Calculated properties

Compound	Symmetry	System	Functional	Result
monoclinic Zn2C2P3N	Cc	-	r²SCAN	V/N 20.4 Å3/atom
rhombohedral Hf2Ti2VN5	R-3m	neutral Hf antisite on the Ti site (Hf_Ti), supercell of 40 atoms	r²SCAN+SOC	near-Fermi-level density of states (DOS, window half-width ≈ 0.4 eV) 0.405 states/eV per atom
tetragonal TiPd2	I4/mmm	Cd-for-Ti substitution (Cd_Ti), 11.1% Cd substitution	LDA	near-Fermi-level density of states (DOS, window half-width ≈ 0.4 eV) 0.650 states/eV per atom
RbHgBr3	C2/m	(001) surface, 10.2 Å film	HSE06	E_surf 0.05 J m-2
rhombohedral InGaAl3Sb5 (11-20) surface	R3m	4.4-Å-thick slab	r²SCAN	calculated bandgap 1.61 eV
La6As2SbP3	C2/m	-	r²SCAN	V/N 29.7 Å3/atom
monoclinic Ba2MgB2S6 (100) surface	C2/m	14.9-Å-thick slab	HSE06	calculated minimum direct energy gap 2.575 eV
In5Sn6	C2/m	(100) surface, 9.1 Å film	MACE-MPA-0 (machine-learned potential)	E_surf 0.31 J m-2